First-principles data

hydroxylated α-Al$_2$O$_3$(0001) slab bearing 15.3 bridging OH per square nanometer of surface, band of the O-H stretch of hydrogen-bonded OH bonded to two Al (the higher in wavenumber of 2 such; one mode per cell) at the reacting site before the step O-SiMe3* + Al2Me6 → O-Al2Me5* + SiMe4 (earlier: SiMe3(NMe2) binds at O-H and loses NMe2 as HNMe2), 1.4 nm² cell by r²SCAN+rVV10 (remark: such values missed their lab check in r2SCAN+rVV10; rough for a hydrogen-bonded group) => anharmonic wavenumber (Morse estimate) 3666 cm-1
α-quartz SiO$_2$(0001) with 9.7 geminal silanols per nm², band of the O-H stretch of hydrogen-bonded OH bonded to Si (the higher in wavenumber of 2 such; one mode per cell) at the reacting site before the step O-H* + SiMe3(NMe2) → O-SiMe3* + HNMe2, 1.4 nm² cell by r²SCAN+rVV10 (remark: such values missed their lab check in r2SCAN+rVV10; rough for a hydrogen-bonded group) => anharmonic wavenumber (Morse estimate) 3350 cm-1
aminated monoclinic HfO$_2$(001) bearing 3.8 μ-NH$_2$ and 3.8 μ-OH per nm², band of the symmetric N-H stretch of weakly hydrogen-bonded NH2 bonded to two Hf (one mode per cell) at the reacting site after the step N-H* + MoO2Cl2 → N-MoO2Cl* + HCl, 1.1 nm² cell by r²SCAN+rVV10 (remark: such values missed their lab check in r2SCAN+rVV10; the product may have lower forms; rough for a hydrogen-bonded group) => anharmonic wavenumber (Morse estimate) 3289 cm-1
β-phase Si$_3$N$_4$ (0001) surface with areal densities of 6.0 OH/nm² and 6.0 NH/nm², band of the N-H stretch of hydrogen-bonded NH bonded to two Si (2 modes per cell) at the reacting site before the step O-H* + HfCl4 → O-HfCl3* + HCl, 1.5 nm² cell by r²SCAN+rVV10 (remark: such values missed their lab check in r2SCAN+rVV10; rough for a hydrogen-bonded group) => anharmonic wavenumber (Morse estimate) 3239 cm-1
hydroxylated m-ZrO$_2$($\bar{1}$11) surface at a bridging OH coverage of 4.5 nm⁻², band of the O-H stretch of weakly hydrogen-bonded OH bonded to Zr (one mode per cell) at the reacting site after the step O-HfCl3* + H2O → O-HfCl2(OH)* + HCl (earlier: HfCl4 binds at O-H and loses Cl as HCl), 1.3 nm² cell by r²SCAN+rVV10 (remark: such values missed their lab check in r2SCAN+rVV10; the product may have lower forms; rough for a hydrogen-bonded group) => anharmonic wavenumber (Morse estimate) 3566 cm-1
amorphous InGaZnO$_4$ with 6.9 OH/nm², band of the O-H stretch of hydrogen-bonded OH bonded to two Zn (one mode per cell) at the reacting site after the step O-SiH3* + H2O → O-SiH2(OH)* + H2 (earlier: SiH3(NiPr2) binds at O-H and loses NiPr2 as HNiPr2), 1.2 nm² cell by r²SCAN+rVV10 (remark: such values missed their lab check in r2SCAN+rVV10; one small patch, and a learned potential made the glass; the product may have lower forms; rough for a hydrogen-bonded group) => anharmonic wavenumber (Morse estimate) 3441 cm-1
zinc-blende ZnS(110) slab bearing two intact H$_2$S, one SH and one H for every three surface Zn atoms, band of the S-H stretch of weakly hydrogen-bonded SH2 bonded to Zn (the highest in wavenumber of 3 such; one mode per cell) at the reacting site before the step S-H* + SiMe3(NMe2) → S-SiMe3* + HNMe2, 1.2 nm² cell by r²SCAN+rVV10 (remark: rough for a hydrogen-bonded group) => anharmonic wavenumber (Morse estimate) 2300 cm-1
AlN(10-10), with one OH on each top Al and one H on each top N, band of the O-H stretch of hydrogen-bonded OH bonded to Al and Hf (one mode per cell) at the reacting site after the step O-H* + HfCl4 → O-HfCl3* + HCl, 0.9 nm² cell by r²SCAN+rVV10 (remark: the product may have lower forms; rough for a hydrogen-bonded group) => anharmonic wavenumber (Morse estimate) 3243 cm-1